Computed values

## low-density a-InGaZnO4 (ρ = 5.53 g/cm³), O atom (bonded to 1 In and 3 Zn; 3.40 Å from the defect) at an O vacancy (charge 0; the missing O was bonded to 2 In and 1 Zn; nearest metals In at 1.6 Å, In at 1.9 Å, Zn at 3.4 Å, Zn at 3.4 Å and Zn at 3.5 Å)
HSE06 on r2SCAN geometries results
remark: such values missed their lab check; a learned potential made the glass
¹⁷O quadrupolar coupling constant C_Q: 3.17 MHz